outward diffusion of S at the stepped Ir(211) surface (1.4 S atoms/nm², from its most stable site up to 2.15 Å deep to that on the surface) was studied in BEEF-vdW + harmonic transition-state theory on rescaled rev-vdW-DF2 geometries and vibrations (remark: not checked against measurements; a host atom moved far off its site; the saddle leads to a state with a displaced host atom), where its log10 of the rate constant in s⁻¹ (200 °C) equals 12.0, its log10 of the rate constant in s⁻¹ (300 °C) equals 12.2 and its log10 of the rate constant in s⁻¹ (400 °C) equals 12.3. Within RPBE + harmonic transition-state theory on rescaled rev-vdW-DF2 geometries and vibrations, O outdiffusion at Ru(10-15) (stepped surface) (least tightly bound of 15 adsorbed O per cell (14.8 per nm²), returning to its most stable surface site from its most stable site up to 2.15 Å below, with the others kept on the surface) (remark: not checked against measurements; the highest saddle may be that of a move along the surface) is found to have a log10 of the rate constant in s⁻¹ (200 °C) of 7.1, a log10 of the rate constant in s⁻¹ (300 °C) of 8.2 and a log10 of the rate constant in s⁻¹ (400 °C) of 8.9. The reaction Si-O + H2 → Si-H + H-O of one molecule with one Si-O bond in x = 1.75 composition of a-SiOₓ modeled by Si<sub>40</sub>O<sub>70</sub> (one bond chosen as representative, 1.62 Å long, coordination 4 O at the attacked Si and 2 Si at the leaving O, angle at that O 125°) was studied in transition-state theory on r2SCAN+rVV10 (remark: not checked against measurements; the glass is a bond-switching model; may be several orders of magnitude too high; no tunnelling or back reaction), where its log10 of the rate constant in s⁻¹ (once the molecule is beside the bond, 25 °C) equals -24.9 and its log10 of the rate per bond in s⁻¹ (in equilibrium with the gas at 1 bar, 25 °C) equals -39.2. Within BEEF-vdW + harmonic transition-state theory on rescaled rev-vdW-DF2 geometries and vibrations, N in-diffusion at the Si/Ti-terminated C54-TiSi<sub>2</sub>(131) surface (axes a < b < c, the most weakly bound atom of an adsorbed layer of 5.4 N atoms/nm² (4 per cell), with the others left on the surface, from its most stable site on the surface to that up to 2.15 Å deep) (remark: not checked against measurements; a lower route may have been missed) is found to have a log10 of the rate constant in s⁻¹ (200 °C) of 0.9, a log10 of the rate constant in s⁻¹ (300 °C) of 3.1 and a log10 of the rate constant in s⁻¹ (400 °C) of 4.5. Within BEEF-vdW + harmonic transition-state theory on rescaled rev-vdW-DF2 geometries and vibrations, inward hopping of P at the Rh (100) facet (θ = 1.7 P atoms nm⁻², penetration from the preferred surface site to the preferred site 2.15–4.3 Å deep) (remark: not checked against measurements; the saddle leads to a state with a displaced host atom) is found to have a log10 of the rate constant in s⁻¹ (200 °C) of -21.4, a log10 of the rate constant in s⁻¹ (300 °C) of -15.5 and a log10 of the rate constant in s⁻¹ (400 °C) of -11.3. H in-diffusion at Si/Ti-terminated TiSi(210) (axes b < c < a, the most weakly bound atom of an adsorbed layer of 10.3 H atoms/nm² (10 per cell), with the others left on the surface, from its most stable site on the surface to that up to 2.15 Å deep, no tunneling) was studied in r2SCAN+rVV10 + harmonic transition-state theory on rescaled rev-vdW-DF2 geometries and vibrations (remark: not checked against measurements; the saddle leads to a state with another adatom moved), where its log10 of the rate constant in s⁻¹ (200 °C) equals 5.7, its log10 of the rate constant in s⁻¹ (300 °C) equals 7.0 and its log10 of the rate constant in s⁻¹ (400 °C) equals 7.9. The reaction Si-O + NH3 → Si-NH2 + H-O of one molecule with one Si-O bond in glassy TiSi<sub>2</sub>O<sub>6</sub> (one bond chosen as representative, 1.63 Å long, coordination 4 O at the attacked Si and 2 Si at the leaving O, angle at that O 126°) was studied in transition-state theory on r2SCAN+rVV10 (remark: not checked against measurements; a learned potential made the glass; other bonds change too; the search is unsure in glasses with a metal; includes the molecule's move from another atom, where it may react more easily; no tunnelling or back reaction), where its log10 of the rate constant in s⁻¹ (once the molecule is beside the bond, 400 °C) equals -4.3 and its log10 of the rate constant in s⁻¹ (once the molecule is beside the bond, 900 °C) equals 2.8.